| compound | symmetry | system | theory | lowest optical phonon at the zone centre (negative if imaginary) [cm⁻¹] |
|---|---|---|---|---|
| Ti2CoCu | P4mm | - | DFT (PBEsol) | 169.4 |
| In4GaAlN6 | Cm, monoclinic | - | PET-MAD-S 1.6 (machine-learned potential) | 77.23 |
| Fe5Co2 | C2/m, monoclinic | - | EAM (force field) | 145.7 |
| wurtzite cadmium sulphide | P6_3mc, hexagonal | - | PBE+D3(BJ) | 36.57 |
| Cd2SSe | R-3m | - | PET-MAD-S 1.6 (machine-learned potential) | 56.92 |
| Pb2SnSe2Te | I4mm, tetragonal | - | PET-MAD-S 1.6 (machine-learned potential) | -71.27 |
| Hg4Zn4S7Se | P3m1, trigonal | -4.5% uniaxial strain parallel to [0001] | Stillinger-Weber (force field) | 26.41 |
| rock-salt cesium iodide | - | (001)-plane biaxial strain: +3%, cell clamped out of plane | DFT (PBEsol) | 47.02 |